Computed values

rev-vdW-DF2 gives the ligand-loss step Al(N(CH$_{3}$)$_{2}$)3Cl(ad) → Al(N(CH$_{3}$)$_{2}$)2Cl(ad) + N(CH$_{3}$)$_{2}$(ad) on the Al-terminated Ni$_{2}$Al$_{3}$(10$\bar{1}$1) slab (remark: this method puts whole depositions too far uphill) a reaction energy E$_{rxn}$, non-interacting separate adsorbates of -0.97 eV. r2SCAN+rVV10//rev-vdW-DF2 gives Hf(NH$_{2}$)F$_{3}$* → HfF$_{3}$* + NH$_{2}$* on Hf/N-terminated HfN(100) (remark: this method puts whole depositions too far uphill) a reaction energy E$_{rxn}$, non-interacting separate adsorbates of 0.84 eV.